Simulation summary

When hexagonal Sc2GeSe in P6_3/mmc, No. 194 (using the Sc2GeTe cell parameters) is calculated with r²SCAN (remark: without LO-TO splitting), the ω_max(Γ) is 268 cm-1.

We ran rev-vdW-DF2 on cubic LaKCsFrI6 in F-43m, No. 216 and found that its computed E_g is 3.26 eV.